First-principles data

With PBE0-D3(BJ)//ωB97X-D3(BJ), we obtain for the gas-phase dissociative electron attachment e⁻ + Zn(CF3)2 → Zn(CF3) + CF3⁻ (remark: not checked against measurements) a thermochemical threshold energy at 0 K of 1.35 eV.

With r²SCAN, we obtain for the junction with 2 monolayers of bcc Mo(110) between two fcc Rh(111) electrodes (listed from the bottom up, matched at 6:5:6 surface cells, strained by up to 3%, each crystal's close-packed rows turned from the last one's by 19° then 19°, the two leads twinned) (remark: an idealized interface) a net Bader charge per area of the lower Rh of -4.1 e/nm², a net Bader charge per area of the Mo of 8.3 e/nm² and a net Bader charge per area of the upper Rh of -4.1 e/nm².

With PBEsol, we obtain for V migration by the vacancy mechanism in Mo [Im-3m] (path: the lowest for long-range travel, on Mo's site, paired with a vacancy of Mo) (remark: a rival form or path lies close; this method missed its lab check) a lowest principal value of the saddle's elastic dipole less the ground state's orientation average (positive if it expands the crystal) of -1.7 eV, a middle principal value of the saddle's elastic dipole less the ground state's orientation average (positive if it expands the crystal) of 3.4 eV and a highest principal value of the saddle's elastic dipole less the ground state's orientation average (positive if it expands the crystal) of 3.4 eV.

With r2SCAN+rVV10, we obtain for the ligand transfer F* + AlCl(CH3)2 → CH3* + AlFCl(CH3), which hands CH3 to a top Zn atom (originally bonded to 5 F) on ZnF2(110) (1.65 nm² cell) a length of the new C-Zn bond in the product of 1.94 Å.

Calculations on an O atom (neighbours Zn at 1.95 Å (which has 4 O), Zn at 1.96 Å (3 O), Zn at 2.05 Å (3 O), In at 2.13 Å (5 O); 3.35 Å from the defect) at an O vacancy (charge 0; the missing O was bonded to 1 In and 2 Zn; nearest metals Zn at 1.6 Å, In at 1.8 Å, Zn at 2.1 Å, Zn at 3.8 Å and In at 4.0 Å) in low-density amorphous InGaZnO4 (5.24 g/cm³) with HSE06 on r2SCAN geometries (remark: such values missed their lab check; a learned potential made the glass) yield a quadrupole coupling C_Q of ¹⁷O of -1.53 MHz and a field-gradient asymmetry η of 0.45.

Calculations on the reaction CH3CO* → CH3C* + O* on Ni(111) with harmonic transition-state theory on RPBE//rev-vdW-DF2 yield a log10 of the forward rate constant in s⁻¹ (200 °C) of 1.3, a log10 of the forward rate constant in s⁻¹ (300 °C) of 3.3, a log10 of the forward rate constant in s⁻¹ (400 °C) of 4.7 and a log10 of the backward rate constant in s⁻¹ (300 °C, per site at unit coverages) of -0.1.

Calculations on ScAg4 [I4/m, no. 87] (r2SCAN structure) with r2SCAN+SOC + Boltzmann transport with a constant mean free path (remark: the same calculation in r2SCAN missed its lab check) yield an apparent carrier density from the size of the mean Hall coefficient at 295 K of 2.32 ×10²² cm⁻³ and a Hall mobility at 295 K per nm of mean free path of 1.65 cm²/(V s).

With r²SCAN, we obtain for an O atom (bonded to 2 In and 1 Zn; 3.38 Å from the defect) at an O vacancy (charge +2; the missing O was bonded to 3 In and 1 Zn; nearest metals Zn at 2.1 Å, In at 2.2 Å, In at 2.5 Å, In at 2.7 Å and Zn at 3.4 Å) in amorphous InZnO_x (In/Zn = 1/1) (remark: not checked against measurements; a learned potential made the glass; without the cell's charged background, about 0.2 eV higher per unit of positive charge; with the core hole its sign may differ) an initial-state O 1s binding-energy shift (relative to its element's mean in the defect-free film) of 0.11 eV and an initial-state O 1s binding-energy shift (relative to the same atom without the defect) of 0.33 eV.

With HSE06, we obtain for W on Hf's site in HfO2 [Pca21] (in its lowest form at each charge) (remark: the supercell may bias an open shell's anisotropy; not checked against measurements) a lowest principal value of the elastic dipole (positive if it expands the crystal) (charge +1, Fermi level at the valence band top) of -8.7 eV, a middle principal value of the elastic dipole (positive if it expands the crystal) (charge +1, Fermi level at the valence band top) of -6.7 eV and a highest principal value of the elastic dipole (positive if it expands the crystal) (charge +1, Fermi level at the valence band top) of -3.5 eV.

With DD-r2SCAN, we obtain for O on C's site next to interstitial O in 4H-SiC [P63mc] (in its lowest form at each charge) (remark: not checked against measurements) a relaxation volume (charge +2, Fermi level at the valence band top) of 8.5 Å³, a relaxation volume (charge +2, Fermi level at the conduction band bottom) of 9.4 Å³, a slope of the formation energy with tensile biaxial strain in the (001) plane (charge +2, Fermi level at the valence band top) of -496 meV/%, a slope of the formation energy with tensile strain under uniaxial stress along [100] (charge +2, Fermi level at the valence band top, minimum over orientations) of -299 meV/% and a slope of the formation energy with tensile strain under uniaxial stress along [100] (charge +2, Fermi level at the valence band top, maximum over orientations) of 4 meV/%.

Calculations on a freestanding [100]-oriented nanowire, 1.84 nm in diameter, of RuAl [Pm-3m, no. 221] (60 atoms per repeat, as Al30Ru30) with RPBE on rescaled r2SCAN geometries (remark: not checked against measurements) yield an excess energy over the bulk crystal (0 K) of 0.418 eV/atom and an excess energy per nominal surface area (0 K) of 2.27 J/m².

Calculations on adsorbed atomic O on the (111) surface of Rh [Fm-3m] (unreconstructed, with the B step (close-packed, with a triangular microfacet), on the vicinal (332) surface with terraces 12.3 Å wide, one O per 8.0 Å of step, with O in the terrace's middle, in an fcc hollow, bonded to 3 Rh of the terrace) with PBEsol yield a height above the unrelaxed terrace of 1.23 Å and a shortest O-Rh distance of 1.98 Å.

Calculations on V_{Ti}-mediated Mn_{Ti} diffusion in C54 TiSi2 [Fddd, no. 70] (path: the lowest for long-range travel along one line) with r²SCAN (remark: a rival form or path lies close; not checked against measurements) yield a lowest principal value of the saddle's elastic dipole less the ground state's orientation average (positive if it expands the crystal) of -1.2 eV, a middle principal value of the saddle's elastic dipole less the ground state's orientation average (positive if it expands the crystal) of 9.8 eV and a highest principal value of the saddle's elastic dipole less the ground state's orientation average (positive if it expands the crystal) of 17.7 eV.

With LC-ωPBE-D3(BJ)/SMD//B3LYP-D4, we obtain for the reaction of HF with SiF2(GeH3)2 in water to give SiF3(GeH3) and GeH4 (undissociated molecules at 1 mol/L in pure water, no explicit solvent) (remark: checked against only a few measurements; the continuum hydrates HF too weakly) a Gibbs energy of reaction at 25 °C of -129.9 kJ/mol.

With r²SCAN, we obtain for interstitial H at the interfaces of SiO2 on both polar surfaces of GaN (3.4 Å into the amorphous SiO2 from interface 2, the N face, (000-1), of GaN against SiO2, bonded to 1 O at charge +1, bonded to 1 Ga at charge -1) (remark: one site in one model; shallow levels aren't counted) a stable charge across the gap of GaN of 1 e.

With HISS, we obtain for O vacancy with added N near the amorphous Al2O3/amorphous InGaZnO4 interface (6.4 Å into the amorphous InGaZnO4 from interface 1) (remark: one site in one model; shallow levels aren't counted; the passivant doesn't stay bonded at the defect; includes a wider rearrangement of the stack) a stable charge with the Fermi level at the VBM of amorphous InGaZnO4 of 4 e and a stable charge with the Fermi level at the CBM of amorphous InGaZnO4 of -1 e.